DFT results

a-InGaZnO$_{4}$ obtained at a quenching rate of 3 K ps⁻¹, Zn atom (bonded to 4 O; to 5 O without the defect; 2.32 Å from the defect) at an O vacancy (charge +2; the missing O was bonded to 2 Ga and 2 Zn; nearest metals Ga at 2.1 Å, Zn at 2.2 Å, Zn at 2.3 Å, Ga at 2.3 Å and In at 3.4 Å) / r2SCAN (remark: not checked against measurements; a learned potential made the glass; without the cell's charged background, about 0.2 eV higher per unit of positive charge; with the core hole its sign may differ) / initial-state ΔBE(Zn 1s) vs. the Zn mean in the defect-free film 0.41 eV / ΔE$_{B}$(Zn 1s, initial state) with respect to the same site in the defect-free cell 0.68 eV